Calculated properties

- a-InGaZnO4, O atom (neighbours Ga at 1.82 Å (which has 4 O), Zn at 2.02 Å (5 O), In at 2.10 Å (6 O)), quenched, defect-free, sample ID 5, 1 eV broadening applied, energy calibrant: measured ZnO peak: LAK with a full core hole on r2SCAN geometries (remark: such values missed their lab check; a learned potential made the glass) O K-edge absorption onset at a cross section of 0.25 Mb 531.67 eV, intensity-weighted mean energy of the O K-edge absorption (528–548 eV) 538.48 eV, X-ray absorption peak energy E_p (O K edge, 1st of 3 peaks) 533.6 eV, hν at the 2nd of 3 O K-edge absorption maxima 538.9 eV, O K-edge XAS peak energy E_peak (3rd of 3) 543.0 eV